First-principles data

Y2PN (P4/mmm)
functional: HSE06
theoretical E_gap: 0.00 eV

indium monosulfide (InS) (Pnnm), Pnnm before geometry optimization
functional: HSE06@PBE
theoretical E_gap: 2.14 eV
expt.: band gap 1.9 eV (orthorhombic)

Li3V3NbO8 (C2/m), -3% biaxial strain in the (001) plane
functional: PBEsol
theoretical E_gap: 0.00 eV

Sr2HfRuO6 (I4/m), uniaxial strain ∥ [110]: +2.4%
functional: PBE
theoretical E_gap: 0.00 eV

Cs2TlNiF6 (Fm-3m), at 5 GPa
functional: RPBE
theoretical E_gap: 0.00 eV

SnGe3O8 (C2/m), uniaxial strain ∥ [001]: +0.5%
functional: HSE06@PBE
remark: doubtful: the cell may not be fully relaxed
theoretical E_gap: 3.39 eV

gallium arsenide (GaAs), 3 GPa
functional: HSE06
theoretical E_gap: 1.62 eV
expt.: GaAs (zincblende, F-43m) at ambient pressure: band gap 1.4 eV

wurtzite boron nitride, uniaxial strain ∥ [11-20]: +3%, transverse dimensions constant
functional: HSE06@PBE
theoretical E_gap: 6.60 eV
expt.: unstrained BN (phase not stated): band gap 6.4 eV (300 K, indirect)